First-principles data

HSE06 on r2SCAN geometries run on amorphous InGaZnO4 (cooled at 270 K/ps), O atom (bonded to 2 In, 1 Ga and 1 Zn at 1.89 to 2.24 Å), defect-free, quenched sample 8 (remark: such values missed their lab check; a learned potential made the glass) finished: NQCC C_Q for ¹⁷O = -3.26 MHz